Simulation summary

Q: What does r²SCANh give for monoclinic Ba3SSe2 [C2/c]?
A: The calculated smallest direct gap is 3.051 eV.

Q: What does r2SCAN meta-GGA give for tetragonal Be2SnSiP4 [I-4] (+3% biaxial strain in the (001) plane)?
A: The volume is 18.9 Å³ per atom.

Q: What does rev-vdW-DF2 give for tetragonal InBi [P4/nmm] (+0.8% biaxial strain in the (001) plane) (remark: doubtful)?
A: The density of states within about 0.2 eV of the Fermi level is 0.295 states/eV per atom.

Task: estimate the HSE06 hybrid DFT result for roquesite (CuInS2).
Answer: calculated band gap 1.24 eV
As measured, it has a band gap of 1.5 eV (chalcopyrite).

Q: What does DFT (PBEsol) give for tetragonal YMn2Pb2 [I4/mmm] (remark: not the ground state)?
A: The density of states within about 0.2 eV of the Fermi level is 0.792 states/eV per atom, the spin polarisation near the Fermi level is -7.77 %, the shear modulus (Hill average) is 22.28 GPa, the Young's modulus (Hill average) is 60.45 GPa, the elastic constant C11 is 77.02 GPa and the elastic constant C12 is 65.84 GPa.

Q: What does DFT (PBEsol) give for orthorhombic SrAlGaSe4 [Ama2]?
A: The static dielectric constant is 10.3.

Q: What does r²SCAN+SOC give for CaAgSi3 [I4mm]?
A: The density of states within about 0.2 eV of the Fermi level is 0.204 states/eV per atom.

Q: What does r2SCAN meta-GGA give for orthorhombic Hf2PtSi2 [Immm]?
A: The calculated band gap is 0.00 eV.

Q: What does SCAN+rVV10 give for Zr2RuIn [P4/mmm]?
A: The volume is 19.6 Å³ per atom.

Task: estimate the AM05 result for rhombohedral ordered Mg0.5Zn0.5O [R-3m].
Answer: volume 9.6 Å³ per atom

Q: What does DFT (PBEsol) give for monoclinic Mg6TeS5 [Cm]?
A: The volume is 24.1 Å³ per atom.

Q: What does optPBE-vdW give for Ag2Al2Se3S [C2]?
A: The mean electron effective mass is 0.15 electron masses.

Q: What does r2SCAN meta-GGA give for Ba2In2O5 [P21/c]?
A: The formation energy is -2.13 eV per atom.

Q: What does HSE06 hybrid DFT give for tetragonal Nb5Ag [P4/mmm] (on the lattice of Nb5Cu)?
A: The lowest optical phonon at the zone centre (negative if imaginary) is 64.11 cm⁻¹.

Task: estimate the DFT (PBEsol) result for rocksalt MgSe (-1% biaxial strain in the (001) plane).
Answer: energy relative to the unstrained cell 2.349 meV/atom and mean in-plane stress, positive in tension -1.517 GPa

Q: What does HSE06 hybrid DFT give for CaMgSn [F-43m]?
A: The calculated band gap is 0.99 eV.